Rb2EuP4O12 (I-4, #82) / r²SCAN / ΔE_hull: 5 meV per atom / cohesive energy: 5.28 eV per atom / crystal density: 3.58 g cm⁻³
TlIrCl6 (R-3m, #166) / r²SCAN+rVV10 / electron mass m* in the basal (ab) plane: 13 m_e / c-axis electron effective mass: 0.91 m_e
CuZnSe2 (P3m1, #156) / r²SCAN / interband ε2 at 0.5 eV: 15 / interband ε2 at 0.75 eV: 18 / interband ε2 at 1 eV: 18 / interband ε2 at 1.25 eV: 7.1 / interband ε2 at 1.5 eV: 2.0 / interband ε2 at 2 eV: 0.93
ScW2Mn9 (C2, #5) / r²SCAN / Sc 3d projected DOS at the Fermi level (states/eV per Sc atom): 0.50 / W 5d projected DOS at the Fermi level (states/eV per W atom): 0.85 / Mn 3d projected DOS at the Fermi level (states/eV per Mn atom): 0.56
Sr3Ga2ZrO8 (P-3m1, #164) / r²SCAN / number of electrons in occupied 4s states per Ga atom: 0.5 / normalized first moment of the occupied Ga 4s projected density of states about the VBM: -5.37 eV / number of electrons in occupied 4p states per Ga atom: 0.8 / normalized first moment of the occupied Ga 4p projected density of states about the VBM: -3.01 eV / number of electrons in occupied 4d states per Zr atom: 1.9 / normalized first moment of the occupied Zr 4d projected density of states about the VBM: -3.34 eV
cubic perovskite CaNiH3 / r²SCAN / shear modulus: 60.5 GPa / E-modulus: 151 GPa / lateral contraction ratio ν: 0.25 / crystal density: 3.94 g cm⁻³ / B: 101 GPa / AU: 0.00
LaGaGe2 (P-3m1, #164) / r²SCAN / L* value: 75 / CIELAB a*: 6 / CIELAB yellow-blue coordinate b*: -4 / C* (CIELAB color): 7
SrRh2Al2 (P4/nmm, #129) / r²SCAN / minimum rhodium–aluminum bond distance d_min: 2.47 Å / minimum strontium–rhodium bond distance d_min: 3.24 Å
Na2CaMnF6 (R3, #146) / r²SCAN+U / ΔE_hull: 34 meV per atom / crystal density: 3.07 g cm⁻³
Cs2ZrO3 (Cmcm, #63) / r²SCAN / slope of Eg versus pressure: 18.4 meV/GPa / calculated hydrostatic deformation potential of the gap (dE_g/dlnV): -0.83 eV / calculated rate of change of the minimum vertical gap with the natural logarithm of volume: -0.83 eV / B: 45.4 GPa
Li3Ni4SbO8 (C2/m, #12) / r²SCAN+U shifted to the HSE06 gap / principal refractive index at 589 nm (25° from a): 2.00 / refractive index n along [010] at λ = 589 nm: 2.02 / refractive index (589 nm, 60° from c): 2.05
Ba2Am(BO3)2 (C2/m, #12) / r²SCAN / electric field gradient Vzz at Ba: 10.6 ×10²¹ V/m² / EFG asymmetry parameter η at the Ba site: 0.11 / magnitude of e²qQ/h at the Ba site: 60.2 MHz / highest Ba NQR frequency: 30.2 MHz / electric field gradient Vzz at B: 2.59 ×10²¹ V/m² / EFG asymmetry parameter η at the B site: 0.06
AlSnBrCl4 (C2/m, #12) / r²SCAN+rVV10 / crystal density: 2.68 g cm⁻³
BaNbO2(AsO4) (P21/c) / r²SCAN / formation energy from the elements: -2.5 eV per atom
Sc2Rh5InGe2 (P4/mbm) / r²SCAN / ħω_p (intraband, unscreened): 3.12 eV / smallest eigenvalue of the unscreened plasma frequency tensor: 1.48 eV / lowest plasmon energy: 12.82 eV / solar energy absorption of an opaque layer: 44 % / luminous transmittance of a 10 nm thick film: 25 % / hyperbolic bandwidth: 0.00 eV
AgAuZn4 (C2/m, #12) / r²SCAN / ħω_p: 8.39 eV / r.m.s. Fermi speed: 14.1 ×10⁵ m/s / figure of merit ρ0λ: 10.2 ×10⁻¹⁶ Ω m² / ωp,min: 8.15 eV / largest principal plasma frequency: 8.52 eV / ρλ product along the best axis: 9.89 ×10⁻¹⁶ Ω m²
EuZnSn (Pnma, #62) / r²SCAN / minimum zinc–tin bond distance d_min: 2.76 Å / minimum europium–zinc bond distance d_min: 3.19 Å
MgMnV(PO4)2F2 (P-1, #2) / r²SCAN+U shifted to the HSE06 gap / refractive index (589 nm, 31° from c): 0.79 / principal refractive index at 589 nm (6° from a): 1.44 / principal refractive index at 589 nm (49° from b): 1.78
LiMoRuGa (F-43m) / r²SCAN / minimum lithium–molybdenum bond distance d_min: 2.60 Å / minimum molybdenum–ruthenium bond distance d_min: 2.60 Å / minimum ruthenium–gallium bond distance d_min: 2.60 Å
ordered MgIn1.75Ga0.25 (P-1, #2) / r²SCAN / minimum magnesium–gallium bond distance d_min: 3.07 Å / In–In nearest-neighbor distance: 3.13 Å / minimum magnesium–indium bond distance d_min: 3.13 Å
AuAlSe2 (Ibam, #72) / r²SCAN+rVV10 / intralayer electron effective mass: 0.35 m_e / density of states effective mass for electrons: 0.49 m_e / conduction-band effective DOS at 300 K: 8.5e+18 cm⁻³ / energy separation to the next conduction band: 0.06 eV / valence-band hole effective mass: 0.32 m_e / hole effective mass parallel to the layers: 0.27 m_e
YCo2GeB (I4mm, #107) / r²SCAN / interband ε2 at 0.5 eV: 31 / interband ε2 at 0.75 eV: 20 / interband ε2 at 1 eV: 23 / interband ε2 at 1.25 eV: 24 / interband ε2 at 1.5 eV: 19 / interband ε2 at 2 eV: 15
LaRuGe2Si (I4mm, #107) / r²SCAN / mean atoms-in-molecules (AIM) charge on La: 1.56 e / mean atoms-in-molecules (AIM) charge on Ru: -0.96 e / mean atoms-in-molecules (AIM) charge on Ge: -0.20 e / mean atoms-in-molecules (AIM) charge on Si: -0.19 e
La2BC2 (I4/mmm) / r²SCAN / minimum boron–carbon bond distance d_min: 1.48 Å / minimum lanthanum–carbon bond distance d_min: 2.50 Å
Ba2SrAs4 (Fdd2, #43) / r²SCAN+rVV10 / formation energy from the elements: -1.2 eV per atom
VCoNiZn (P4mm, #99) / r²SCAN / ħω_p: 3.84 eV / r.m.s. Fermi speed: 3.09 ×10⁵ m/s / figure of merit ρ0λ: 12.1 ×10⁻¹⁶ Ω m² / ωp,min: 3.55 eV / largest principal plasma frequency: 3.98 eV / ρλ product along the best axis: 10.2 ×10⁻¹⁶ Ω m²
LaCoNi4 (Cmmm, #65) / r²SCAN / avg. Bader vol. (La): 19.3 Å^3 / avg. Bader vol. (Co): 12.9 Å^3 / avg. Bader vol. (Ni): 13.3 Å^3
Gd2PuO6 (Immm, #71) / r²SCAN shifted to the HSE06 gap / calculated offset of the absorption onset above the band gap: 0.20 eV / E_onset (direct absorption, α = 10/μm): 2.22 eV / direct optical absorption coefficient α at λ = 589 nm: 3.0 per μm / η_max of an ideal 0.5 μm thick solar cell (direct transitions only): 25.4 %
VMoB2 (Amm2, #38) / r²SCAN / interband ε2 at 3 eV: 14 / interband ε2 at 5 eV: 15
CoGeOSe (Pca21) / r²SCAN shifted to the HSE06 gap / n∞: 2.64 / ion-clamped dielectric constant: 6.99 / index of refraction at 589 nm: 3.10 / birefringence in the long-wavelength limit: 0.217 / birefringence at 589 nm: 0.380 / E_onset (direct absorption, α = 1/μm): 2.13 eV
Li3SbSe4 (I-42m, #121) / r²SCAN+rVV10 / ΔE(VB1–VB2): 0.00 eV
FeRu5Ga4 (P4/mmm, #123) / r²SCAN / minimum iron–ruthenium bond distance d_min: 2.57 Å / minimum ruthenium–gallium bond distance d_min: 2.58 Å